Calculated properties

Formula  Symmetry  Theory  Result
orthorhombic WMo₂  No. 63  r2SCAN  W 5d orbital occupancy per atom 4.8; normalized first moment of the occupied W 5d projected density of states about E_F -3.09 eV; Mo 4d orbital occupancy per atom 5.2; normalized first moment of the occupied Mo 4d projected density of states about E_F -3.06 eV
monoclinic LiInGe₂O₆  No. 15  r2SCAN  In 5s orbital occupancy per atom 0.5; indium 5s band centre (filled states only, valence band top at zero) -4.81 eV; In 5p orbital occupancy per atom 0.7; indium 5p band centre (filled states only, valence band top at zero) -3.10 eV; Ge 4s orbital occupancy per atom 0.5; germanium 4s band centre (filled states only, valence band top at zero) -7.04 eV
orthorhombic Sr₃YS₄  No. 65  r²SCAN+rVV10  Y 4d orbital occupancy per atom 2.0; S 3p orbital occupancy per atom 5.2; normalized first moment of the occupied S 3p projected density of states about E_F -4.58 eV
La2Au3Si3  Pmmn  r2SCAN  La 5d orbital occupancy per atom 2.2; normalized first moment of the occupied La 5d projected density of states about E_F -2.62 eV; La 4f orbital occupancy per atom 0.2; normalized first moment of the occupied La 4f projected density of states about E_F -2.07 eV; Au 5d orbital occupancy per atom 9.5; normalized first moment of the occupied Au 5d projected density of states about E_F -5.39 eV
monoclinic La₂Sc₃Ga₄  No. 14  r2SCAN  Ga 4s orbital occupancy per atom 1.2; normalized first moment of the occupied Ga 4s projected density of states about E_F -5.97 eV; Ga 4p orbital occupancy per atom 2.5; normalized first moment of the occupied Ga 4p projected density of states about E_F -1.48 eV
orthorhombic Y₃Ir₃Al  No. 63  r2SCAN  Y 4d orbital occupancy per atom 2.0; normalized first moment of the occupied Y 4d projected density of states about E_F -2.63 eV; Ir 5d orbital occupancy per atom 8.1; normalized first moment of the occupied Ir 5d projected density of states about E_F -2.79 eV; Al 3p orbital occupancy per atom 2.1; normalized first moment of the occupied Al 3p projected density of states about E_F -3.45 eV
rhombohedral Na₃Cd₃RuO₈  No. 166  r2SCAN  Cd 4d orbital occupancy per atom 9.9; normalized first moment of the occupied Cd 4d projected density of states about E_F -7.03 eV; Ru 4d orbital occupancy per atom 5.3; normalized first moment of the occupied Ru 4d projected density of states about E_F -4.97 eV; O 2p orbital occupancy per atom 5.1; normalized first moment of the occupied O 2p projected density of states about E_F -2.54 eV
montroydite (HgO)  No. 62  r²SCAN+rVV10  Hg 5d orbital occupancy per atom 9.7; mercury 5d band centre (filled states only, valence band top at zero) -5.66 eV; O 2p orbital occupancy per atom 5.1; oxygen 2p band centre (filled states only, valence band top at zero) -2.67 eV